First-principles data

rev-vdW-DF2 run on α-cristobalite SiO2(101) with 4.9 single silanols per nm², band of the rock of CH3 bonded to Si (the higher in wavenumber of 2 such; 4 modes per cell) at the reacting site after the step O-H* + SiMe3(NC4H8) → O-SiMe2(NC4H8)* + CH4, 1.6 nm² cell (remark: not checked against measurements; the product may have lower forms) finished: per-cell infrared absorption intensity for light polarized normal to the surface = 42 km/mol